DFT results

## H_1 on Au(111)
r2SCAN+rVV10 results
remark: not checked against measurements
adsorption energy from the free atom (negative if bound): -2.152 eV

## S atom replacing the N of an N dangling bond backed by two Si, near the Si3N4 interface on polar GaN faces, 5.4 Å deep in a-Si3N4 on Ga-face GaN (0001), interface 1
HSE06 hybrid DFT results
remark: one site in one model; not checked against measurements
passivation reaction energy (negative if exothermic) exchanging atoms with orthorhombic S8 and N2 molecules (Fermi level at mid-gap of GaN): -0.71 eV

## Mn diffusion along the coherent interface of Cu(111) with two sheets of h-BN, near-coincidence 1:1 cell, rotated through 0°, BN layer under 0.7% and 0.7% in-plane strain
RPBE+D4 results
remark: the same calculation in r2SCAN missed its lab check; an idealized interface; the saddle lies below the minimum in this method, so it's no true barrier
migration barrier of the Mn interstitial or interstitialcy (along [-101]): -0.04 eV
migration barrier of the Mn interstitial or interstitialcy (along [1-21]): -0.04 eV

## amorphous indium gallium zinc oxide with an atomic ratio of In:Ga:Zn = 2:3:1, O atom (bonded to 1 In and 2 Ga; 3.38 Å from the defect) at an O vacancy holding one H (charge -1; as H on metal; the missing O was bonded to 2 In and 2 Ga; nearest metals In at 1.6 Å, In at 2.1 Å, Ga at 2.2 Å, Ga at 2.3 Å and Zn at 3.4 Å)
LAK on r2SCAN geometries results
remark: such values missed their lab check; a learned potential made the glass; metals trap two of the electrons, and in HSE06 such forms are almost never as stable as charge +1; the sign means little, as η is near 1
quadrupole coupling C_Q of ¹⁷O: -4.71 MHz

## hydroxylated α-Al2O3(0001) surface with 15.3 nm⁻² of bridging OH, reaction O-H* + Al(iBu)3 → O-Al(iBu)2* + isobutane (first ligand exchange), calculated in a cell of 1.37 square nanometers
transition-state theory on r2SCAN+rVV10 results
remark: this method missed its lab check on barriers
log10 of the rate constant of crossing the barrier in s⁻¹ (from the adsorbed state, 100 °C): 3.3
log10 of the rate constant of crossing the barrier in s⁻¹ (from the adsorbed state, 200 °C): 5.3
log10 of the rate constant of crossing the barrier in s⁻¹ (from the adsorbed state, 300 °C): 6.7
log10 of the rate constant of crossing the barrier in s⁻¹ (from the adsorbed state, 400 °C): 7.6

## ordered Hf0.5Zr0.5O2 (space group Pc, no. 7), Mg(Hf)–Y(Hf), polar orthorhombic phase, Hf and Zr in alternate (001) planes, charge 0, spin 1/2, about C1 symmetry, nucleus: Zr with 7 O at 2.05 to 2.27 Å, 2.09 Å from the atom with the most spin
HSE06 hybrid DFT results
remark: a lower, rearranged state exists; the isotropic part lacks core polarization
axial ⁹¹Zr hyperfine coupling b (A∥ = a + 2b): 0.47 MHz

## coherently strained Al0.25Ga0.75N on GaN(0001), N atom (bonded to 4 Ga at 1.98 to 2.13 Å and 1 Al at 2.21 Å; 4.9 Å from the defect's centre; 1.2 Å into the Al0.25Ga0.75N from the interface at the Ga face (0001) of GaN) at an N vacancy (charge +3; 6.1 Å into the Al0.25Ga0.75N from the interface at the Ga face (0001) of GaN) in a stack
PBEsol ΔSCF on HSE06 geometries results
remark: atoms' shifts narrowly missed their lab check; one small model of the interface; the alloy is an ordered stand-in
core-level N 1s binding-energy shift (relative to the same atom without the defect): 1.11 eV
initial-state part of the N 1s shift (relative to the same atom without the defect): 1.24 eV
final-state (screening) part of the N 1s shift (relative to the same atom without the defect): -0.13 eV

## Si3N4 (amorphous, rearranged, with NH2 and NH), one impact of a neutral 25 eV He atom, 0 K slab, normal-incidence trajectory whose line lies 1.12 Å from N 4.2 Å under the top and 0.41 Å from Si 5.2 Å under the top
r2SCAN molecular dynamics results
remark: the pseudopotentials make the closest collision's repulsion too low; one trajectory, not a mean; a learned potential made the glass
greatest depth of the He (below the host's highest atom, negative above it): 4.57 Å
closest approach of the projectile to any H atom: 0.99 Å
closest approach of the projectile to any N atom: 1.24 Å
closest approach of the projectile to any Si atom: 0.92 Å
greatest recoil energy of any of the slab's Si atoms: 2.88 eV
greatest recoil energy of any of the slab's N atoms: 1.47 eV

## amorphous ZrO2 layer between (001)-oriented TiN electrodes with an additional 5.2 oxygen atoms per square nanometre, added F atom (bonded to 1 Ti at 2.10 Å and 2 Zr at 2.24 to 2.29 Å; 1.9 Å into the amorphous ZrO2 from the electrode's outer plane) at F on O's site (1.9 Å into the amorphous ZrO2 from the electrode's outer plane) in a stack
PBEsol ΔSCF on r2SCAN geometries results
remark: atoms' shifts narrowly missed their lab check; one small model of the interface; the oxide's binding energies are probably too high
core-level F 1s binding energy (from the Fermi level, calibrated to one measured line): 685.60 eV

## amorphous SiO2 surface carrying 4.1 × 10¹⁴ OH/cm², loss peak (mostly the O-H stretch of OH bonded to Si; the lower in wavenumber of 2 such) in the infrared difference spectrum (after less before, reacting groups only, field normal to the surface, 20 cm-1 line width) of the step O-H* + SiMe3(OEt) → O-SiMe2(OEt)* + CH4, cell covering 1.5 square nanometres
r2SCAN+rVV10 results
remark: such values missed their lab check in r2SCAN+rVV10; one small patch, and a learned potential made the glass; the product may have lower forms
harmonic wavenumber: 3833 cm-1

## amorphous In-Ga oxide (In:Ga = 1:1), In atom (bonded to 5 O; 2.76 Å from the defect) at interstitial H (charge -1; as a hydroxyl; nearest metals In at 2.5 Å, In at 2.5 Å, In at 2.6 Å, In at 2.8 Å and Ga at 3.0 Å)
HSE06 on r2SCAN geometries results
remark: such values missed their lab check, which had only other elements; a learned potential made the glass; metals trap two of the electrons, and in HSE06 such forms are almost never as stable as charge +1; includes a lasting rearrangement of the glass; the sign means little, as η is near 1
quadrupole coupling C_Q of ¹¹⁵In: -161 MHz

## SnF4(001), reaction Sn(NH3)2* + 4 F* → Sn vacancy + SnF4(NH3)2(g) at a top Sn atom (originally bonded to 6 F), 1.65 nm² cell
HSE06-D3(BJ)//r2SCAN+rVV10 results
remark: not checked against measurements
desorption energy of the etch product: 4.09 eV